UReB3 (space group P63/mmc), +3.6% biaxial strain in the (0001) plane / PBEsol / density of electronic states g(E) within roughly 0.2 eV on either side of the Fermi level 0.823 states/eV per atom / E_strain 55.88 meV atom⁻¹ / avg. in-plane stress (+ = tension) 20.89 GPa
rhombohedral GdTlSe2 (space group R-3m, #166) / B3PW91 / total magnetic moment per atom 1.8 μB/atom
trigonal ordered In0.5Al0.5As (space group P3m1, #156) / WC (remark: doubtful: it includes the strain energy of another functional's geometry) / formation energy -0.3 eV/atom
NbW3Ni4Ge4 (space group Pm), -0.75% biaxial strain in the (001) plane / r²SCAN / calculated electronic band gap 0.0 eV
tetragonal ordered MgSe0.5S0.5 (space group P-4m2, #115) / PBEsol / calculated electronic band gap 2.7 eV
Sr2TaZrO6 (space group R-3) / MACE-MPA-0 (machine-learned potential) / formation energy -3.2 eV/atom
tetragonal ordered WMn2Ge0.5Si0.5 (space group P4/mmm, #123) / HSE12 / mean atomic volume 12 Å3/atom
C7H3F2As (space group P21/m) / LDA / hole conductivity effective mass (directional harmonic mean) 3.086 m0
tetragonal Na2MnSnSe4 (space group I-4, #82) / PBEsol / mean atomic volume 28 Å3/atom
rhombohedral BaNi3 (space group R-3m, #166) / TPSS (remark: doubtful: it includes the strain energy of another functional's geometry) / formation energy 0.1 eV/atom
trigonal Ta2Cr3C2N3 (space group P3m1, #156), (0001) biaxial strain, ε = -0.75% / PBEsol+DMFT / largest paramagnetic-state d-shell local moment at long times 0.298 μB / largest instantaneous d-shell magnetic moment 1.916 μB / ratio of the quasiparticle effective mass to the band mass 1.265
tetragonal FePt5Zn4 (space group P4/mmm, #123) / rVV10 / formation energy -0.5 eV/atom
orthorhombic UAu2 (space group Cmmm, #65) / PBEsol+SOC / calculated electronic band gap 0.0 eV
trigonal Ir2Co7Ni (space group P3m1, #156), at p = 20 GPa / PBEsol / cell parameter a 2.511 Å / c 19.48 Å / theoretical density 13.35 g/cm3 / average nearest-neighbor distance 2.389 Å
trigonal RbMgCrBr6 (space group P312, #149) / HSE06 / calculated electronic band gap 3.3 eV
rhombohedral EuCu2Al (space group R-3m, #166) / PBEsol / theoretical density 6.672 g/cm3 / average nearest-neighbor distance 2.574 Å / cell parameter a 4.214 Å / c 14.86 Å / mean bond length between the Eu site and its 14 nearest neighbours 3.267 Å
trigonal NaAlTe2 (space group P-3m1, #164) / HSE06 / calculated direct band gap 1.834 eV / hole conductivity effective mass (directional harmonic mean) 0.359 m0
Fe3Ni7 (space group C2/m), +4.5% biaxial strain in the (001) plane, other dimensions held / HSE03 / density of electronic states g(E) within roughly 0.2 eV on either side of the Fermi level 0.233 states/eV per atom / spin polarisation in the vicinity of the Fermi level 4.58 % / maximum atom-resolved spin moment 3.544 μB
orthorhombic ordered Cs3OCl0.5Br0.5 (space group Cmmm, #65) / r²SCAN / mean atomic volume 37 Å3/atom
trigonal Sn7C7Si2 (space group P3m1, #156) / r²SCAN / formation energy 1.0 eV/atom
trigonal BiGaSeO6 (space group P312, #149), with the lattice vectors of BiGaTeO6 / PBEsol (remark: doubtful: two programs disagree under PBEsol) / calculated electronic band gap 1.4 eV
rhombohedral Sr2PtAl (space group R3m, #160) / mBEEF / density of electronic states g(E) within roughly 0.2 eV on either side of the Fermi level 0.786 states/eV per atom / mean magnitude of the group velocity on the Fermi surface 4.403 10⁵ m/s
rhombohedral Cu3Se2 (space group R32, #155) / SevenNet-l3i5 (machine-learned potential) / Voigt–Reuss–Hill shear modulus 22.22 GPa / polycrystalline Young's modulus (Hill) 60.20 GPa / C11 114.1 GPa / C12 63.62 GPa / C13 49.04 GPa / C33 83.34 GPa
trigonal Cd2Mg4S5Se (space group P3m1, #156) / r²SCAN / mean atomic volume 24 Å3/atom